Task: estimate the DFT (PBE) result for La4LiGaO8 (C2/m, no. 12) (remark: doubtful: it includes the strain energy of another functional's geometry).
Answer: heat of formation -3.02 eV per atom